First-principles data

SiH3SiH2SiH2 adsorbed on Si-terminated C54-TiSi2(111) precovered with 4.4 CH3CH(CH3)O per nm², 1.36 nm² cell; rev-vdW-DF2 (remark: the surface itself rearranges; the layer rearranges into a higher form than its reference, and a lower one may exist; the layer has a lower arrangement that the search missed; the search may have missed a lower arrangement of the layer); net charge of the adsorbed species by Bader analysis -0.19 e; adsorption-induced work function change 0.37 eV; ω_max of the adsorbate (harmonic) 2152 cm⁻¹
SiH2CH3 adsorbed on Si-terminated TaSi2(10-12) precovered with 15.7 F per nm², 1.53 nm² cell; rev-vdW-DF2 (remark: the surface itself rearranges; the layer rearranges into a lower form than its reference; the layer has a lower arrangement that the search missed; the search may have missed a lower arrangement of the layer; may include a further rebuilding of the surface); net charge of the adsorbed species by Bader analysis 0.29 e; adsorption-induced work function change -0.37 eV; ω_max of the adsorbate (harmonic) 3062 cm⁻¹
CH₃OH(ads) on Ru(101̄5) with an initial acetylacetonate coverage of 1.8 per nm², 1.69 nm² cell, acac: acetylacetonate; rev-vdW-DF2; net charge of the adsorbed species by Bader analysis 0.07 e; adsorption-induced work function change 0.04 eV; ω_max of the adsorbate (harmonic) 3271 cm⁻¹
NH2NH adsorbed on Mo(321) precovered with 1.8 acac per nm², 1.67 nm² cell, acac: acetylacetonate; rev-vdW-DF2 (remark: the layer has a lower arrangement that the search missed); net charge of the adsorbed species by Bader analysis -0.55 e; adsorption-induced work function change -0.22 eV; ω_max of the adsorbate (harmonic) 3331 cm⁻¹